Computed values

PBEsol run on wolfram in Im-3m, in shear on (112) along [11-1], other stresses relaxed (remark: not checked against measurements; in r2SCAN an instability sets in before the peak) finished: engineering shear strain at the peak stress = 35 %
RPBE run on strontium titanium trioxide in Pm-3m, cubic perovskite structure, in shear on (001) along [110], other stresses relaxed (remark: not checked against measurements; in r2SCAN the structure is unstable, or nearly so, even before it's strained; earlier instabilities weren't tested) finished: engineering shear strain at the peak stress = 31.5 %